Q: What does detailed balance with unit sticking on rev-vdW-DF2 give for Al(EtCp)(CH3)2 adsorbed on Al/Co-terminated CoAl(110) (remark: this method missed its lab check on binding energies; some starts fell apart, so it may be short-lived)?
A: The log10 of the desorption rate constant in s⁻¹ (200 °C) is -7.2, the log10 of the desorption rate constant in s⁻¹ (300 °C) is -2.2 and the log10 of the desorption rate constant in s⁻¹ (400 °C) is 1.2.

Task: estimate the detailed balance with unit sticking on r2SCAN+rVV10//rev-vdW-DF2 result for MoO₂I₂ on tetragonal MoSi₂(112) with Si termination (remark: the same calculation in rev-vdW-DF2 missed its lab check on binding energies; the surface itself rearranges; some starts fell apart, so it may be short-lived).
Answer: log10 of the desorption rate constant in s⁻¹ (200 °C) -21.0, log10 of the desorption rate constant in s⁻¹ (300 °C) -14.1 and log10 of the desorption rate constant in s⁻¹ (400 °C) -9.3

Task: estimate the detailed balance with unit sticking on optB88-vdW//rev-vdW-DF2 result for HCl adsorbed on Mo(321) (remark: the same calculation in rev-vdW-DF2 missed its lab check on binding energies; some starts fell apart, so it may be short-lived).
Answer: log10 of the desorption rate constant in s⁻¹ (200 °C) 10.5, log10 of the desorption rate constant in s⁻¹ (300 °C) 11.2 and log10 of the desorption rate constant in s⁻¹ (400 °C) 11.6

Task: estimate the detailed balance with unit sticking on rev-vdW-DF2 result for Al(CH₃)₂F/RhAl(110) with mixed Al/Rh termination (remark: this method missed its lab check on binding energies).
Answer: log10 of the desorption rate constant in s⁻¹ (200 °C) 0.9, log10 of the desorption rate constant in s⁻¹ (300 °C) 3.9 and log10 of the desorption rate constant in s⁻¹ (400 °C) 6.0

Q: What does detailed balance with unit sticking on r2SCAN+rVV10//rev-vdW-DF2 give for IrF3 adsorbed on Al/Ir-terminated IrAl(110) (remark: the same calculation in rev-vdW-DF2 missed its lab check on binding energies)?
A: The log10 of the desorption rate constant in s⁻¹ (200 °C) is -39.2, the log10 of the desorption rate constant in s⁻¹ (300 °C) is -29.1 and the log10 of the desorption rate constant in s⁻¹ (400 °C) is -22.1.

Task: estimate the detailed balance with unit sticking on rev-vdW-DF2 result for C2H2 adsorbed on Al-terminated γ-TiAl(110) (remark: this method missed its lab check on binding energies).
Answer: log10 of the desorption rate constant in s⁻¹ (200 °C) -11.0, log10 of the desorption rate constant in s⁻¹ (300 °C) -6.1 and log10 of the desorption rate constant in s⁻¹ (400 °C) -2.7

Task: estimate the detailed balance with unit sticking on RPBE//rev-vdW-DF2 result for CHCCHCO on Rh(111) (remark: the same calculation in rev-vdW-DF2 missed its lab check on binding energies).
Answer: log10 of the desorption rate constant in s⁻¹ (200 °C) -7.5, log10 of the desorption rate constant in s⁻¹ (300 °C) -2.7 and log10 of the desorption rate constant in s⁻¹ (400 °C) 0.6

Task: estimate the detailed balance with unit sticking on optB88-vdW//rev-vdW-DF2 result for adsorbed CH₃OH on the Si-terminated (011) facet of PtSi (axes chosen so that b < a < c) (remark: the same calculation in rev-vdW-DF2 missed its lab check on binding energies).
Answer: log10 of the desorption rate constant in s⁻¹ (200 °C) 8.4, log10 of the desorption rate constant in s⁻¹ (300 °C) 9.7 and log10 of the desorption rate constant in s⁻¹ (400 °C) 10.6

Q: What does detailed balance with unit sticking on optB88-vdW//rev-vdW-DF2 give for Co(acac)2 adsorbed on Si-terminated CoSi2(111) (acac: acetylacetonate) (remark: the same calculation in rev-vdW-DF2 missed its lab check on binding energies)?
A: The log10 of the desorption rate constant in s⁻¹ (200 °C) is 0.0, the log10 of the desorption rate constant in s⁻¹ (300 °C) is 3.7 and the log10 of the desorption rate constant in s⁻¹ (400 °C) is 6.2.

Q: What does detailed balance with unit sticking on r2SCAN+rVV10//rev-vdW-DF2 give for SiBr₂I₂* on Si-terminated C54-TiSi₂(111) (remark: the same calculation in rev-vdW-DF2 missed its lab check on binding energies)?
A: The log10 of the desorption rate constant in s⁻¹ (200 °C) is 11.3, the log10 of the desorption rate constant in s⁻¹ (300 °C) is 12.3 and the log10 of the desorption rate constant in s⁻¹ (400 °C) is 13.0.

Task: estimate the detailed balance with unit sticking on r2SCAN+rVV10//rev-vdW-DF2 result for molecularly adsorbed H(acac) on Ru(0001) (Hacac: acetylacetone (enol)) (remark: the same calculation in rev-vdW-DF2 missed its lab check on binding energies).
Answer: log10 of the desorption rate constant in s⁻¹ (200 °C) -3.4, log10 of the desorption rate constant in s⁻¹ (300 °C) 0.6 and log10 of the desorption rate constant in s⁻¹ (400 °C) 3.4

Task: estimate the detailed balance with unit sticking on rev-vdW-DF2 result for the Al[N(CH₃)₂]2Cl adsorbate on the Al-terminated Al₃Ti(110) slab (remark: this method missed its lab check on binding energies).
Answer: log10 of the desorption rate constant in s⁻¹ (200 °C) -9.4, log10 of the desorption rate constant in s⁻¹ (300 °C) -4.4 and log10 of the desorption rate constant in s⁻¹ (400 °C) -0.8

Q: What does detailed balance with unit sticking on RPBE//rev-vdW-DF2 give for CH₃* on the Mo/N-terminated β-Mo₂N(001) surface (remark: the same calculation in rev-vdW-DF2 missed its lab check on binding energies)?
A: The log10 of the desorption rate constant in s⁻¹ (200 °C) is -0.2, the log10 of the desorption rate constant in s⁻¹ (300 °C) is 2.6 and the log10 of the desorption rate constant in s⁻¹ (400 °C) is 4.6.

Q: What does detailed balance with unit sticking on rev-vdW-DF2 give for WO₂I on W(110) (remark: this method missed its lab check on binding energies; some starts fell apart, so it may be short-lived)?
A: The log10 of the desorption rate constant in s⁻¹ (200 °C) is -38.6, the log10 of the desorption rate constant in s⁻¹ (300 °C) is -28.6 and the log10 of the desorption rate constant in s⁻¹ (400 °C) is -21.6.

Task: estimate the detailed balance with unit sticking on r2SCAN+rVV10//rev-vdW-DF2 result for CH₃NCH₂/TiN(100) with mixed N/Ti termination (remark: the same calculation in rev-vdW-DF2 missed its lab check on binding energies).
Answer: log10 of the desorption rate constant in s⁻¹ (200 °C) 5.1, log10 of the desorption rate constant in s⁻¹ (300 °C) 7.0 and log10 of the desorption rate constant in s⁻¹ (400 °C) 8.4

Task: estimate the detailed balance with unit sticking on rev-vdW-DF2 result for SiI3OC(CH3)(CHC(CH3)(O)) adsorbed on Si-terminated MnP-type RhSi(011) (axes b < a < c) (remark: this method missed its lab check on binding energies; a lower, chelated state may have been missed).
Answer: log10 of the desorption rate constant in s⁻¹ (200 °C) -6.4, log10 of the desorption rate constant in s⁻¹ (300 °C) -1.9 and log10 of the desorption rate constant in s⁻¹ (400 °C) 1.3